{"formula": "orthorhombic germanium monosulfide", "sg": "No. 62", "case": "free-standing 2D crystal, 2-layer", "xc": "r2SCAN+rVV10", "mean NN distance [Å]": 2.416, "thickness excluding van der Waals radii [Å]": 7.884, "average interlayer spacing [Å]": 5.268}
{"formula": "Ti4Nb3", "sg": "I4/mmm", "case": "(110) surface, 6.9 Å film", "xc": "DFT (r2SCAN)", "mean NN distance [Å]": 2.702, "extent of the slab's atomic coordinates along the surface normal [Å]": 4.545, "shortest interatomic distance [Å]": 2.662}